## cubic BIr6Mn2 (space group Fm-3m, No. 225)
DFT-r2SCAN results
real permittivity ε′ at 633 nm: -2.9
imaginary part of the dielectric function at 633 nm: 23

## cubic GeTi3 (space group Pm-3m, No. 221)
DFT-r2SCAN results
real permittivity ε′ at 633 nm: 2.3
imaginary part of the dielectric function at 633 nm: 17

## Sc5Rh6In (space group Immm)
DFT-r2SCAN results
real permittivity ε′ at 633 nm: -4.6
imaginary part of the dielectric function at 633 nm: 12

## cubic HTl2Zr6 (space group Fm-3m, No. 225)
DFT-r2SCAN results
real permittivity ε′ at 633 nm: -1.9
imaginary part of the dielectric function at 633 nm: 20

## hexagonal SiTi3 (space group P63/mmc, No. 194)
DFT-r2SCAN results
real permittivity ε′ at 633 nm: 1.9
imaginary part of the dielectric function at 633 nm: 27

## hexagonal AgScSn (space group P63mc, No. 186)
DFT-r2SCAN results
real permittivity ε′ at 633 nm: 2.2
imaginary part of the dielectric function at 633 nm: 28

## tetragonal Au3Ca2Ga4Pd (space group P-4m2, No. 115)
DFT-r2SCAN results
real permittivity ε′ at 633 nm: -15
imaginary part of the dielectric function at 633 nm: 15

## HfNi5B2 (space group Immm)
DFT-r2SCAN results
real permittivity ε′ at 633 nm: -7.8
imaginary part of the dielectric function at 633 nm: 25

## tetragonal EuGa3Mg (space group I-4m2, No. 119)
DFT-r2SCAN results
real permittivity ε′ at 633 nm: 3.9
imaginary part of the dielectric function at 633 nm: 23

## tetragonal CoGeTa4 (space group P4/mcc, No. 124)
DFT-r2SCAN results
real permittivity ε′ at 633 nm: 8.0
imaginary part of the dielectric function at 633 nm: 24

## orthorhombic Cd3O4Tl (space group Pmn21, No. 31)
DFT-r2SCAN results
real permittivity ε′ at 633 nm: 2.4
imaginary part of the dielectric function at 633 nm: 2.6

## orthorhombic As2Ni8P (space group Immm, No. 71)
DFT-r2SCAN results
real permittivity ε′ at 633 nm: -4.8
imaginary part of the dielectric function at 633 nm: 19